Computed values

According to B2GP-PLYP-D3(BJ)//ωB97X-D3(BJ), the gas-phase ion-pair formation e⁻ + SiMe2(OH)2 → SiMe2(OH)⁺ + OH⁻ + e⁻ (remark: not checked against measurements) has an Eth (thermochemical, 0 K) of 10.08 eV.
At the B2GP-PLYP-D3(BJ)//ωB97X-D3(BJ) level, gas-phase H2O⁺ formation via e⁻ + WCl5(OH2) → WCl5 + H2O⁺ + 2e⁻ (remark: not checked against measurements) shows an Eth (thermochemical, 0 K) of 13.09 eV.